compound & system & theory & remark & result \\
\hline
non-crystalline InGaZnO4 & O atom (neighbours Ga at 1.85 Å (which has 4 O), Zn at 1.90 Å (4 O), In at 2.26 Å (6 O), In at 2.32 Å (6 O)), defect-free quenched configuration #8, spectral broadening 1 eV, measured ZnO peak used as the energy calibration standard & r²SCAN with a full core hole & not checked against measurements; a learned potential made the glass & O K-edge σ_abs at peak 1 of 4 1.05 Mb; oxygen K-edge photoabsorption cross section at peak 2 of 4 1.07 Mb; O K-edge absorption cross section at the 3rd of 4 peaks 0.65 Mb; peak absorption cross section σ_peak at the oxygen K edge (4th peak out of 4) 0.38 Mb \\
amorphous In-Ga-Zn oxide (In:Ga:Zn = 5:1:6) & O atom (neighbours In at 2.09 Å (which has 5 O), In at 2.19 Å (6 O), In at 2.37 Å (6 O), In at 2.45 Å (6 O)), defect-free, quenched sample 3, 1 eV broadening, energy scale calibrated to ZnO's measured peak & r²SCAN with half a core hole & not checked against measurements; a learned potential made the glass & O K-edge σ_abs at peak 1 of 4 1.10 Mb; oxygen K-edge photoabsorption cross section at peak 2 of 4 0.73 Mb; O K-edge absorption cross section at the 3rd of 4 peaks 0.99 Mb; peak absorption cross section σ_peak at the oxygen K edge (4th peak out of 4) 0.86 Mb \\
amorphous indium-gallium oxide (3:1 In:Ga) & O atom (neighbours Ga at 1.84 Å (which has 4 O), In at 2.10 Å (6 O), In at 2.17 Å (6 O); 2.51 Å from the defect) at an O vacancy (charge 0; the missing O was bonded to 1 In and 2 Ga; nearest metals Ga at 1.5 Å, In at 1.9 Å, Ga at 2.4 Å, Ga at 2.7 Å and Ga at 3.5 Å), broadened by 1 eV, energy scale aligned to the experimental peak of ZnO & r²SCAN with a full core hole & not checked against measurements; a learned potential made the glass & O K-edge σ_abs at peak 1 of 4 0.79 Mb; oxygen K-edge photoabsorption cross section at peak 2 of 4 0.77 Mb; O K-edge absorption cross section at the 3rd of 4 peaks 0.86 Mb; peak absorption cross section σ_peak at the oxygen K edge (4th peak out of 4) 0.44 Mb \\
amorphous multicomponent oxide with In, Ga and Zn cations in a mole ratio of 2:1:1 & O atom (neighbours In at 2.07 Å (which has 5 O), In at 2.11 Å (5 O), In at 2.18 Å (6 O)), defect-free quenched configuration #1, spectral broadening 1 eV, measured ZnO peak used as the energy calibration standard & r²SCAN with a full core hole & not checked against measurements; a learned potential made the glass & O K-edge σ_abs at peak 1 of 3 0.91 Mb; oxygen K-edge photoabsorption cross section at peak 2 of 3 0.72 Mb; O K-edge absorption cross section at the 3rd of 3 peaks 0.72 Mb \\